Simulation summary

Compound; Case; Theory; Remark; ¹³C hyperfine A-tensor eigenvalue closest to zero [MHz]; A(¹³C) principal value (second largest in magnitude) [MHz]; ¹³C hyperfine tensor eigenvalue with the largest absolute value [MHz]; Core contribution to A_iso(¹³C) [MHz]
diamond (carbon); (S_C–Cᵢ) defect complex, charge +1, spin 1/2, about C1 symmetry, nucleus: C with 3 C at 1.43 to 1.53 Å and 1 S at 1.65 Å, 2.19 Å from the atom with the most spin; HSE06; -; 50.2; 51.0; 65.3; -3.52
4H-carborundum; (As_Si–Ti_Si) defect complex, 4H polytype, charge 0, spin 1/2, on the hexagonal site of Si and the quasi-cubic site of Si, about Cs symmetry, nucleus: C with 3 Si at 1.83 to 1.84 Å and 1 Ti at 2.07 Å, 2.07 Å from the atom with the most spin; HSE06; -; -7.18; -9.70; -12.2; 0.53
monoclinic gallia; (C_O–V_O) defect complex, charge -1, spin 1/2, on the O site with 3 Ga at a mean 1.91 Å and the O site with 4 Ga at a mean 2.01 Å, about Cs symmetry, nucleus: C with 4 Ga at 1.93 to 1.96 Å, part of the defect, 4.1 Å from the atom with the most spin; HSE06; this charge is never the stable one; 27.9; 28.1; 43.1; -4.93